First-principles data

Task: estimate the RPBE//rev-vdW-DF2 result for conversion of the ring species cyclo[CH2CH2CH2CH2CH2CH2CH2CH2]* to cyclo[CH2CH2CH2CH2CH2CH2CH2CH]* with release of H* onto Ir(111).
Answer: apparent activation energy relative to the gas-phase reactant 1.42 eV

Task: estimate the r²SCAN molecular dynamics result for one impact of a neutral 14.3 eV Xe atom on adsorbate-free Pt(111) (incident angle 45° (0° = normal), undeflected path 1.31 Å from one Pt and 1.61 Å from a second, both in the top layer, sample at 0 K, depths referenced to the topmost host atom, negative outward) (remark: one trajectory, not a mean).
Answer: Ek(projectile) at t = 90.4 fs 8.12 eV, Ek(projectile) at t = 94.1 fs 7.25 eV, Ek(projectile) at t = 131.2 fs 7.43 eV, Ek(projectile) at t = 188.6 fs 8.02 eV, Ek(projectile) at t = 245.5 fs 7.94 eV and Ek(projectile) at t = 283.6 fs 7.89 eV

Q: What does PBEsol on r²SCAN+rVV10 geometries give for a shorted capacitor of wurtzite AlN (0001) between CoAl(110) electrodes (8 cation planes thick, CsCl-type CoAl strained to fit the film, abrupt single-domain model) (remark: the same calculation in HSE06 missed its lab check)?
A: The n-type SBH (polarization away from the interface) is 2.07 eV, the conduction-band offset from the electrode Fermi level (P toward the interface) is 2.55 eV, the hole Schottky barrier height with polarization pointing away from the interface is 2.16 eV and the hole barrier height for polarization directed toward the interface is 1.68 eV.

Task: estimate the HSE06 on r²SCAN geometries result for an O atom (bonded to 1 Ga and 3 Zn; 2.71 Å from the defect) at an O vacancy (charge 0; the missing O was bonded to 1 In, 1 Ga and 2 Zn; nearest metals Ga at 1.5 Å, Zn at 1.7 Å, In at 2.3 Å, Zn at 2.6 Å and Zn at 3.3 Å) in amorphous InGaZnO4 (remark: such values missed their lab check; a learned potential made the glass).
Answer: nuclear quadrupole coupling constant C_Q of ¹⁷O -2.28 MHz

Task: estimate the binary-encounter-Bethe (BEB) theory on Hartree-Fock orbitals with an ωB97M-V threshold result for gaseous CH2ClI (name: chloroiodomethane) (remark: not checked against measurements).
Answer: maximum total electron ionization cross section σ_max 11.1 Å² and electron impact energy at maximum σ_ion 62 eV

Task: estimate the DFT (r2SCAN) result for an interstitial O2 molecule in amorphous In-Ga-Zn oxide (In:Ga:Zn = 1:2:1) (at a site beside a void where it rests at charge 0 as a triplet O2 molecule, with O bonded to no metal, and O bonded to no metal, Fermi level at the conduction band minimum, against O2 gas) (remark: a learned potential made the glass; not checked against measurements, and a related check on crystals missed; without dispersion; one site in one model).
Answer: formation energy in charge state 0 0.27 eV and formation energy in charge state -1 -0.25 eV

Task: estimate the LAK on r²SCAN geometries result for a Ga atom (bonded to 5 O; 3.49 Å from the defect) at an O vacancy holding two H (charge +2; as one H on metal and a hydroxyl; the missing O was bonded to 2 In, 1 Ga and 1 Zn; nearest metals Zn at 1.9 Å, In at 2.2 Å, Ga at 2.4 Å, In at 2.6 Å and Zn at 3.2 Å) in amorphous In-Ga-Zn oxide (In:Ga:Zn = 2:1:2) (remark: such values missed their lab check; a learned potential made the glass; the sign means little, as η is near 1).
Answer: NQCC C_Q for Ga-71 25.2 MHz

Q: What does ωB97M-V//PBE0-D3(BJ) give for the gas-phase reaction SiF3Br → SiF2Br + F?
A: The enthalpy of bond dissociation at 298 K is 663.0 kJ mol⁻¹, the ΔG (298 K, 1 bar) is 616 kJ mol⁻¹, the ΔG (500 K, 1 bar) is 585 kJ mol⁻¹ and the ΔG (700 K, 1 bar) is 553 kJ mol⁻¹.